[transition-state theory on optB88-vdW//r2SCAN+rVV10] amorphous SiO2 with 4.1 F per nm², reaction F* + BuSH → SBu* + HF (BuSH = butanethiol), 1.45 nm² cell, gas at 10 Pa (remark: r2SCAN+rVV10 missed its lab check on sticking probabilities; one patch of a glass that a learned potential made; the slab has a lower form; with estimated vibrations): log10 of the net turnover frequency in s⁻¹ at 150 °C, neglecting competing reactions = -12.0, log10 of the net turnover frequency in s⁻¹ at 250 °C, neglecting competing reactions = -9.8, log10 of the net turnover frequency in s⁻¹ at 350 °C, neglecting competing reactions = -8.3, log10 of the net turnover frequency in s⁻¹ at 450 °C, neglecting competing reactions = -7.2